Crystal & Symmetry & Method & net spin moment [μB/atom] \\
\hline
Cu2GaBO4 & I-4 & HSEsol & 0.0 \\